formula	space group	case	theory	defect formation energy [eV]
WMo3S6Se2	Cm	neutral S vacancy (site 5 of 6), 24-atom cell, from the pure elements	PBE+D3(BJ)	3.4